Simulation summary

r2SCAN+rVV10 run on Fr2NaAgS2 [C2/m] (remark: doubtful: it includes the strain energy of another functional's geometry) finished: energy of mixing ΔE_mix (reference states: FrAgS and FrNaS, both in space group Cmcm) = -10.91 meV atom⁻¹